Simulation summary

Crystal & Symmetry & Functional & Remark & Energy relative to the composition-weighted average of La2CdO2 and La2NiO2 in their I4/mmm forms [meV per atom] \\
\hline
orthorhombic NiCdLa4O4 & Cmmm & PET-OMat-S (machine-learned potential) & doubtful: the cell and its end members may not have kept one structure & 16.95 \\